At the HSE06 on r2SCAN+rVV10 geometries level, N-doped antipolar Pbca Hf0.5Zr0.5O2 (3.12% of anion sites) with charge-compensating vacancies on 1.56% of the O sites (epitaxial constraint: polar phase (001), biaxial strain -2%, orientation of lowest energy for this phase, 1 SQS, Hf16Zr16O61N2) (remark: not checked against measurements) shows a highest filled level relative to the polar Pca21 film's (aligned at the anions) of 0.09 eV and a lowest empty level relative to the polar Pca21 film's (aligned at the anions) of -0.01 eV.
At the DFT (r2SCAN) level, an O atom (bonded to 1 In, 1 Ga and 2 Zn at 1.89 to 2.18 Å) in non-crystalline In–Ga–Zn oxide with [In]:[Ga]:[Zn] = 2:1:3 (pristine, quenched model 4) (remark: such values missed their lab check; a learned potential made the glass) shows a quadrupole coupling C_Q of ¹⁷O of -2.78 MHz and a field-gradient asymmetry η of 0.17.